DFT results

| compound | case | theory | ρ [g/cm³] | effective polar phonon frequency normal to the c axis [cm-1] | effective polar phonon frequency parallel to c [cm-1] |
|---|---|---|---|---|---|
| wurtzite ZnO with Se on 8.33% of the anion sites | stress-free, Zn48O44Se4 cell | r2SCAN+rVV10 | 5.820 | 382 | 359 |